[r2SCAN+rVV10] MFM capacitor at V = 0 (film: Pca21 Hf0.5Zr0.5O2 (111), both electrodes: Ru (0001)), 6 cation planes thick, ordered alloy, hcp Ru strained to fit the film, abrupt single-domain model, polarization counted from cubic fluorite, with Pt in place of the metal of the electrode's first plane at its top interface, polarized toward the top interface, at the interface that the polarization points away from (remark: not checked against measurements): areal density of Hf(film)–Ru(electrode) contacts = 15.5 per nm², minimum distance between Hf in the film and Ru in the electrode = 2.99 angstrom, mean contact distance d(Hf_film–Ru_electrode) = 3.43 angstrom